DFT results

Formula  Symmetry  experimental value  Theory  Electronic permittivity in HSE06
zinc-blende boron phosphide  #216  electronic permittivity 8.2 (zinc-blende)  HSE06, on the structure from r2SCAN  8.35
NaSrN  P4/nmm  -  HSE06, on the structure from rev-vdW-DF2  5.88
LiSbO2  C2/c  -  HSE06, on the structure from r2SCAN  4.50
PtS  P42/mmc  -  HSE06, on the structure from r2SCAN  10.44
monocalcium aluminate-II  -  -  HSE06, on the structure from r2SCAN  2.72
phosphorus oxynitride (PON)  #62  -  HSE06, on the structure from PBEsol  2.64
HgCs2F4  #139  -  HSE06, on the structure from r2SCAN  2.42
OsAsP  #31  -  HSE06, on the structure from vdW-DF3-opt2  15.12